GaN (gallium(III) nitride), Au substitutional on Ga, charge +1, spin 3/2, about C3v symmetry, nucleus: Ga with 4 N at 1.93 to 1.95 Å, 3.24 Å from the atom with the most spin, mean of 6 alike by r²SCAN on HSE06 geometries -> e²qQ/h for ⁶⁹Ga 9.45 MHz, spin-up minus spin-down electron count in the atom's Voronoi cell 0.002 electrons